{"compound": "(101) Sr5O4 surface", "space_group": "I4/m", "system": "t_film = 8.8 Å", "method": "HISS+SOC", "workfunction [eV]": 2.80}
{"compound": "(110) Sr3NiAg surface", "space_group": "C2/m", "system": "t_film = 12.0 Å", "method": "DFT-PBEsol", "workfunction [eV]": 2.63}
{"compound": "(11-20) LaFe2Si surface", "space_group": "R3m", "system": "t_film = 3.9 Å", "method": "DFT-r2SCAN", "remark": "doubtful", "workfunction [eV]": 3.88}
{"compound": "tetrataenite (NiFe)", "system": "(110) face, t_film = 5.2 Å", "method": "r2SCAN+rVV10", "workfunction [eV]": 4.72}
{"compound": "La2SeSTe4", "space_group": "Amm2", "system": "2D form, 2-layer slab", "method": "DFT (LDA)", "remark": "doubtful: the differences between the cells may be largely numerical noise or rounding", "workfunction [eV]": 5.10}
{"compound": "Sc5TiIn6", "space_group": "Immm", "system": "(001) surface, 19.9 Å film", "method": "DFT-PBEsol", "workfunction [eV]": 3.84}
{"compound": "(010) YScNi2Zn surface", "space_group": "Imm2", "system": "t_film = 10.4 Å", "method": "DFT (LDA)", "workfunction [eV]": 3.98}
{"compound": "LaYbO3 (lanthanum ytterbium oxide)", "space_group": "Pnma", "system": "(100) face, t_film = 12.0 Å", "method": "DFT-r2SCAN", "workfunction [eV]": 4.74}
{"compound": "SrPdAuAs2", "space_group": "P4/nmm", "system": "(100) surface, 6.7 Å film", "method": "DFT-HSE06", "workfunction [eV]": 4.42}
{"compound": "(10-10) SrPd2Al surface", "space_group": "R-3m", "system": "t_film = 10.0 Å", "method": "optB88-vdW", "workfunction [eV]": 3.51}
{"compound": "RuIrNi2Al4", "space_group": "R-3m", "system": "(11-20) surface, 10.4 Å film", "method": "DFT (LDA)", "workfunction [eV]": 4.91}
{"compound": "W7Ni6", "space_group": "R-3m", "system": "(10-11) surface, 4.1 Å film", "method": "r2SCAN+rVV10", "workfunction [eV]": 4.73}
{"compound": "BaAg3Sb2", "space_group": "C2/m", "system": "(110) surface, 13.2 Å film", "method": "DFT-r2SCAN", "workfunction [eV]": 3.45}
{"compound": "Co2NiAl4", "space_group": "R3m", "system": "(11-20) surface, 4.1 Å film", "method": "AM05", "remark": "doubtful", "workfunction [eV]": 3.91}
{"compound": "Sc4Pt2AgZn", "space_group": "R-3m", "system": "(11-20) surface, 9.3 Å film", "method": "HISS", "workfunction [eV]": 3.79}
{"compound": "(110) YAlSi surface", "space_group": "I41md", "system": "t_film = 7.2 Å", "method": "SOGGA", "workfunction [eV]": 3.90}
{"compound": "(101) Ti3GaC surface", "space_group": "P4/mbm", "system": "t_film = 11.8 Å", "method": "DFT-r2SCAN", "workfunction [eV]": 3.38}
{"compound": "WAs", "space_group": "I41md", "system": "(110) surface, 5.9 Å film", "method": "DFT-r2SCAN", "workfunction [eV]": 4.49}
{"compound": "(11-20) Pt2NiGe4 surface", "space_group": "R-3m", "system": "t_film = 9.8 Å", "method": "DFT-r2SCAN", "remark": "doubtful: the cells may differ in a second way, such as a distortion that only some of them made, so their differences needn't come from the stated change", "workfunction [eV]": 4.87}
{"compound": "(110) SrHfPd2 surface", "space_group": "P4/mmm", "system": "t_film = 7.2 Å", "method": "optB88-vdW", "workfunction [eV]": 2.40}
{"compound": "(001) ScAu2Si surface", "space_group": "Cmcm", "system": "t_film = 10.4 Å", "method": "DFT-HSE06", "workfunction [eV]": 4.81}
{"compound": "LaSb (lanthanum antimonide)", "system": "slab cut parallel to the (110) plane, roughly 15 Å in thickness, outermost La sites occupied by Lu", "method": "DFT-HSE06", "workfunction [eV]": 4.03}
{"compound": "YCoGa", "space_group": "P-62m", "system": "(10-10) surface, 6.0 Å film", "method": "DFT-r2SCAN", "workfunction [eV]": 3.19}
{"compound": "(101) WIr5Al4 surface", "space_group": "P4/mmm", "system": "t_film = 11.4 Å", "method": "DFT-HSE06", "workfunction [eV]": 3.85}